Computed values

At the LDA level, magnesium and silicon co-doped Al0.67Sc0.33N, hexagonal BN-like polymorph with planarity enforced, 4.17% and 4.17% of cation sites respectively (fully relaxed, single Al28Sc16Si2Mg2N48 SQS) (remark: not checked against measurements) shows a total energy difference with respect to the wurtzite phase of 29.2 meV per formula unit.
According to PBEsol, cubic rocksalt (B1) Al0.75Sc0.25N with calcium and hafnium substituting 8.33% and 8.33% of the cations, respectively (fully relaxed, single Al28Sc12Hf4Ca4N48 SQS) (remark: the same calculation in r2SCAN+rVV10 missed its lab check) has a total energy difference with respect to the wurtzite phase of 30.2 meV per formula unit.
At the r2SCAN+rVV10 level, B3-type AlN with cation-site occupancies of 12.5% Mg and 12.5% Zr (fully relaxed, single Al36Mg6Zr6N48 SQS) (remark: not checked against measurements) shows a total energy difference with respect to the wurtzite phase of 117.5 meV per formula unit.
According to r2SCAN+rVV10, B3-type GaN with cation-site occupancies of 12.5% Li and 25% Zr (fully relaxed, single Ga30Zr12Li6N48 SQS) (remark: not checked against measurements) has a total energy difference with respect to the wurtzite phase of 99.1 meV per formula unit.